Simulation summary

formula; space group; case; experiment; method; remark; result
zinc-blende AlP; F-43m, no. 216; (110) biaxial strain, ε = -2%; unstrained AlP (F-43m): zone-centre TO phonon 13.2 THz; GGA-PBEsol; without LO-TO splitting; highest optical phonon frequency at Γ 451 cm⁻¹
Ti3NiTlO8; Cm, no. 8; -; -; PBE+U; -; atomic volume 11.8 Å³ per atom
Ga3As2P; P3m1, no. 156; -; -; GFN1-xTB (tight binding); -; bulk modulus 61 GPa
InB2N3; Cmcm, no. 63; -; -; r2SCAN+rVV10; -; atomic volume 10.2 Å³ per atom
Co9MoTa2; R3m, no. 160; (0001) biaxial strain, ε = +1.6%; -; GGA-PBEsol; -; strain perpendicular to the (0001) plane -1.004 %
AlAuCs2I6; P4/mmm, no. 123; -; -; PET-OMAD-S (machine-learned potential); -; atomic volume 37.3 Å³ per atom
Cu2V3TaO8; R-3m; -; -; r²SCAN; -; net spin moment 0.43 Bohr magnetons per atom
Ta2ZrC3; P-3m1, no. 164; -; -; GGA-PBEsol; -; density of states within about 0.4 eV of the Fermi energy 0.280 states/eV per atom